Computed values

With r2SCAN+rVV10, we obtain for the P21/c monoclinic phase of HfO₂ with Al dopants at 6.25% of cation sites and charge-neutralizing O vacancies at 1.56% of sites (in-plane lattice fixed to the polar phase's (111) plane at -2% biaxial strain, most stable orientation of this phase, one Hf₃₀Al₂O₆₃ special quasirandom structure) (remark: the monoclinic phase is strongly distorted) an effective coordination number of Al of 5.0, a mean bond length of Al of 1.896 Å, an effective coordination number of Hf of 6.3, a mean bond length of Hf of 2.103 Å, an effective coordination number of O of 3.2 and a mean bond length of O of 2.091 Å.
Calculations on layered hexagonal (held flat) AlN with Sc on 33.3% of the cation sites (stress-free, one quasi-random Al32Sc16N48 cell) with r2SCAN+rVV10 yield an effective coordination number of Al of 4.6, a mean bond length of Al of 1.976 Å, an effective coordination number of Sc of 4.9, a mean bond length of Sc of 2.108 Å, an effective coordination number of N of 4.6 and a mean bond length of N of 2.013 Å.
Calculations on wurtzite AlN with Lu on 33.3% of the cation sites (stress-free, one quasi-random Al32Lu16N48 cell) with r2SCAN+rVV10 yield an effective coordination number of Al of 3.9, a mean bond length of Al of 1.917 Å, an effective coordination number of Lu of 4.0, a mean bond length of Lu of 2.165 Å, an effective coordination number of N of 3.6 and a mean bond length of N of 1.962 Å.
Calculations on rock-salt Al₀.₇₅Sc₀.₂₅N doped with 12.5 at.% B (cation basis) (fully relaxed, single Al₃₀Sc₁₂B₆N₄₈ SQS) with r2SCAN+rVV10 yield an effective coordination number of Al of 5.4, a mean bond length of Al of 2.032 Å, an effective coordination number of Sc of 5.7, a mean bond length of Sc of 2.162 Å, an effective coordination number of B of 3.1 and a mean bond length of B of 1.506 Å.
Calculations on t-phase (P42/nmc) ZrO₂ with Al and Si dopants on 6.25% and 3.12% of the cation sites and compensating vacancies on 1.56% of the O sublattice (fully relaxed, single Zr₂₉Al₂SiO₆₃ SQS) with r2SCAN+rVV10 (remark: the tetragonal cell is distorted, and is tetragonal only on average) yield an effective coordination number of Al of 4.4, a mean bond length of Al of 1.834 Å, an effective coordination number of Zr of 6.5, a mean bond length of Zr of 2.143 Å, an effective coordination number of Si of 4.0 and a mean bond length of Si of 1.663 Å.
With r2SCAN+rVV10, we obtain for AlN:Ca,Si (16.7 and 16.7 cat%, respectively), layered hexagonal structure with the layers fixed flat (fully relaxed, single Al₃₂Ca₈Si₈N₄₈ SQS) an effective coordination number of Al of 4.3, a mean bond length of Al of 1.951 Å, an effective coordination number of Ca of 4.8, a mean bond length of Ca of 2.228 Å, an effective coordination number of Si of 3.9 and a mean bond length of Si of 1.820 Å.
Calculations on B-doped layered hexagonal Al₀.₆₇Sc₀.₃₃N (16.7% of cation sites, layers held flat) (lattice-matched in plane to wurtzite (0001), biaxially strained by -2%, one SQS supercell (Al₂₄Sc₁₆B₈N₄₈)) with r2SCAN+rVV10 yield an effective coordination number of Al of 3.5, a mean bond length of Al of 1.848 Å, an effective coordination number of Sc of 4.0, a mean bond length of Sc of 2.054 Å, an effective coordination number of B of 2.8 and a mean bond length of B of 1.472 Å.
Calculations on the P21/c monoclinic phase of Hf₀.₅Zr₀.₅O₂ with Al dopants at 6.25% of cation sites and charge-neutralizing O vacancies at 1.56% of sites (in-plane lattice fixed to the polar phase's (111) plane at +2% biaxial strain, most stable orientation of this phase, one Hf₁₅Zr₁₅Al₂O₆₃ special quasirandom structure) with r2SCAN+rVV10 yield an effective coordination number of Al of 5.4, a mean bond length of Al of 1.947 Å, an effective coordination number of Hf of 6.6, a mean bond length of Hf of 2.121 Å, an effective coordination number of Zr of 6.6 and a mean bond length of Zr of 2.130 Å.
Calculations on Ga-doped zinc-blende Al₀.₇₅Sc₀.₂₅N (8.33% of cations replaced) (fully relaxed, single Al₃₂Sc₁₂Ga₄N₄₈ SQS) with r2SCAN+rVV10 yield an effective coordination number of Al of 4.0, a mean bond length of Al of 1.907 Å, an effective coordination number of Sc of 4.0, a mean bond length of Sc of 2.065 Å, an effective coordination number of Ga of 4.0 and a mean bond length of Ga of 1.958 Å.
With r2SCAN+rVV10, we obtain for Si-doped rocksalt Al₀.₇₅Sc₀.₂₅N with Si on 18.8% of cation sites and charge-compensating cation vacancies on 6.25% (fully relaxed, single Al₂₄Sc₁₂Si₉N₄₈ SQS) an effective coordination number of Al of 5.5, a mean bond length of Al of 2.029 Å, an effective coordination number of Sc of 5.7, a mean bond length of Sc of 2.153 Å, an effective coordination number of Si of 4.9 and a mean bond length of Si of 1.881 Å.
Calculations on B-doped layered hexagonal Al₀.₇₅Sc₀.₂₅N (8.33% of cation sites, layers held flat) (lattice-matched in plane to wurtzite (0001), biaxially strained by -2%, one SQS supercell (Al₃₂Sc₁₂B₄N₄₈)) with r2SCAN+rVV10 yield an effective coordination number of Al of 3.4, a mean bond length of Al of 1.822 Å, an effective coordination number of B of 2.9, a mean bond length of B of 1.480 Å, an effective coordination number of Sc of 4.0 and a mean bond length of Sc of 2.031 Å.
With r2SCAN+rVV10, we obtain for antipolar Pbca HfO₂ co-doped with 12.5% Al and 6.25% Ti on the cation sublattice and charge-compensated by 3.12% vacancies on the O sublattice (fully relaxed, single Hf₂₆Al₄Ti₂O₆₂ SQS) an effective coordination number of Al of 5.0, a mean bond length of Al of 1.915 Å, an effective coordination number of Hf of 6.7, a mean bond length of Hf of 2.121 Å, an effective coordination number of Ti of 6.1 and a mean bond length of Ti of 2.026 Å.